First-principles data

pristine (001) facet of C54-type TiSi2, Cl atom (bonded to Ta) of intact adsorbed TaCl5, adsorbed at an areal density of 0.64/nm² by RPBE ΔSCF on r2SCAN+rVV10 geometries (remark: not checked against measurements; the thin slab distorts; the surface is metastable, as it has a lower form; at best metastable, as a reacted form is lower; a charge-transfer final state, so the main line may lie higher) => Cl 2p3/2 XPS chemical shift from Cl in the 2.27 Å Cl–Ta bond of gas-phase TaCl5 (work function of the adsorbate-free surface added) -5.00 eV